DFT-PBEsol predicts that orthorhombic ordered Ga$_{0.125}$Al$_{0.875}$As in #25 (remark: doubtful) has a CBM effective mass of 0.33 m₀. TASK gives a two-dimensional structure of rhombohedral VTe$_{2}$H in #160 (2-layer-thick film) a CBM effective mass of 0.58 m₀. DFT-HSE06 gives Cu2C2N2TeS in Pm a CBM effective mass of 0.50 m₀. DFT-r2SCAN gives trigonal MgSc$_{2}$SnO$_{6}$ in #164 a CBM effective mass of 0.59 m₀. DFT-r2SCAN predicts that rhombohedral KRbSn$_{2}$O$_{3}$ in #166 has a CBM effective mass of 0.31 m₀. r2SCAN-L gives hexagonal SnZnSeTe in #186 a CBM effective mass of 0.51 m₀. HISS+SOC predicts that Cu2HfSe3 in P21/m has a CBM effective mass of 0.53 m₀. DFT-PBEsol predicts that monoclinic ordered Cd$_{0.8}$Mg$_{0.2}$S$_{0.6}$Se$_{0.4}$ in #8 has a CBM effective mass of 0.12 m₀. DFT-HSE06 predicts that trigonal RbLiTeCl$_{6}$ in #149 has a CBM effective mass of 1.67 m₀. DFT-r2SCAN predicts that Mo2SSeTe2 in Cm has a CBM effective mass of 0.56 m₀. DFT-r2SCAN predicts that Cd3ZnSTe3 in Amm2 has a CBM effective mass of 0.11 m₀. DFT-PBEsol predicts that hexagonal RbCaCO$_{3}$F in #187 has a CBM effective mass of 0.56 m₀. DFT-r2SCAN predicts that tetragonal CaZrNbVO$_{8}$ in #119 has a CBM effective mass of 0.94 m₀. r2SCAN+rVV10 gives orthorhombic MgCu$_{2}$SnSe$_{4}$ in #31 a CBM effective mass of 0.08 m₀. DFT-r2SCAN gives Mg4Ti2SiGeN8 in Pm a CBM effective mass of 1.27 m₀. HSEsol+SOC gives Cd2Zn3S3Se2 in Imm2 a CBM effective mass of 0.15 m₀.